Computed values

Cu1 Li1 O2 (space group C2/m)
functional: DFT (r2SCAN)
electron density of states mass: 2.2 m_e
effective density of conduction states at 300 K: 8e+19 per cm³
hole mass: 2.4 m_e
hole density of states mass: 6.2 m_e
effective density of valence states at 300 K: 3.9e+20 per cm³
distance to the next valence band: 0.73 eV

Ba3 I2 S4 (space group C2/c)
functional: r²SCAN+rVV10
electron density of states mass: 4.5 m_e
effective density of conduction states at 300 K: 2.4e+20 per cm³
distance to the next conduction band: 0.10 eV
hole mass: 2.2 m_e
hole density of states mass: 4.3 m_e
effective density of valence states at 300 K: 2.2e+20 per cm³